ordered Ba0.5Ca0.5F (No. 166)
functional: SevenNet-l3i5+D3(BJ) (machine-learned potential)
lowest optical phonon at the zone centre (negative if imaginary): 89.38 cm⁻¹